Computed values

- AgCu2SbS4 (I-42m), Cu_i^× defect, pure-element reservoirs, 32-atom supercell: SG4 (remark: doubtful: it includes the strain energy of another functional's geometry) ΔEf 0.62 eV
- Fr2PdBr6 (Fm-3m), (1 1 1) surface, 12.4 Å slab: r²SCAN+D3(BJ)+SOC IP 6.22 eV
- LiSr3IrO6 (R-3c), Ba substituting for Sr, 1 in 12: HISS electronic density of states near the Fermi level (within about 0.4 eV) 0.000 states/eV per atom, cell spin magnetic moment 8 μ_B, maximum site-projected spin moment 1.092 μ_B
- Gd2Ni8SiGe (Immm): HISS magnetization M 1.55 μB per atom